First-principles data

formula & system & method & remark & result \\
\hline
freestanding nanosheet of polar Pmn2_1-phase HfO₂ with (110) faces and 5 cation layers & indexed on a 3.4 × 5.1 × 3.8 Å cell, with 4 H2O taken up on each face per 47 Å² cell & r²SCAN+rVV10 & not checked against measurements; sensitive to the arrangement of H & magnitude of the difference between its faces' vacuum levels 0.01 eV; change in ionisation energy from the bare film (from the bulk band edge, mean of both faces) -1.34 eV \\
unsupported 5-cation-layer ZrO₂ (1̄11) slab cleaved from the monoclinic P21/c phase & with 2 H2O taken up on each face per 44 Å² cell & PBEsol on r²SCAN+rVV10 geometries & not checked against measurements; sensitive to the arrangement of H & magnitude of the difference between its faces' vacuum levels 0.00 eV \\
vacuum-separated Hf₀.₅Zr₀.₅O₂ (001) slab containing 6 cation planes and constructed from the tetragonal structure (space group P42/nmc) & indexed on a 3.6 × 3.6 × 5.2 Å cell, Hf and Zr in alternate planes, with 1 HCl taken up on each face per 26 Å² cell & LDA on r²SCAN+rVV10 geometries & not checked against measurements; the film left that phase as it relaxed, and what it became depends on the search; sensitive to the arrangement of H & magnitude of the difference between its faces' vacuum levels 0.00 eV \\
free-standing β-Ga₂O₃ (001) slab (C2/m phase) with 6 cation layers & indexed on a 12.2 × 3.0 × 5.8 Å cell, 2×1 cell, with 2 HF taken up on each face per 37 Å² cell & PBEsol on r²SCAN+rVV10 geometries & not checked against measurements; sensitive to the arrangement of H & magnitude of the difference between its faces' vacuum levels 0.00 eV \\
self-standing CeO₂(100) film of 6 cationic layers derived from the bulk Fm-3m fluorite structure & with 1 H2O taken up on each face per 29 Å² cell & r²SCAN on r²SCAN+rVV10 geometries & not checked against measurements; sensitive to the arrangement of H & magnitude of the difference between its faces' vacuum levels 0.00 eV \\
a free-standing (101) film of 6 cation layers cut from rutile (P42/mnm) TiO2 & 2×1 cell, with 1 NH3 taken up on each face per 50 Å² cell & r²SCAN on r²SCAN+rVV10 geometries & not checked against measurements; sensitive to the arrangement of H & magnitude of the difference between its faces' vacuum levels 0.00 eV \\
substrate-free film of 10 cation planes cut parallel to (110) from a halite-type MgO crystal (Fm-3m) & 2×2 cell, with 2 HCl taken up on each face per 50 Å² cell & r²SCAN+rVV10 & not checked against measurements; sensitive to the arrangement of H & magnitude of the difference between its faces' vacuum levels 0.00 eV; change in ionisation energy from the bare film (from the bulk band edge, mean of both faces) 2.17 eV \\